Calculated properties

## dangling-bond center P2O≡In• near the interface between Al2O3 and an In-terminated InP(001) substrate, 0.5 Å into the InP from interface 1, the upper cation-terminated (001) face of InP against Al2O3, total charge 0, reaction: In• + HCl → In-Cl + H
LC-ωPBE results
remark: one path at one site in one model; the released atom ends up bonded, not free; a higher saddle may be missing; not checked against measurements
ETS − E(DB⁰) − E(HCl, gas): 0.95 eV